According to r²SCAN ΔSCF on r²SCAN+rVV10 geometries, a Cr atom (in C5CrO5; bonded to 5 C, and to O of the surface) of the adsorbed product of the step Cr(CO)6 → Cr(CO)5* + CO on silanol-terminated SiO2 (α-cristobalite, (101) face) with 4.9 single ≡Si–OH sites per nm² (at a coverage of 0.61/nm²) (remark: its lab check passed, but had no case like this; its calibration, in a metal, may not carry over; the product may have lower forms; less sure for a transition metal in a compound) has a binding energy Eb of the chromium 2p3/2 level with respect to the vacuum level of the surface without adsorbates (calibrated to one measured line) of 580.52 eV.